First-principles data

HgZn₂SeTe₂ in P3m1; PET-OMAD-S (machine-learned potential); K0: 49 GPa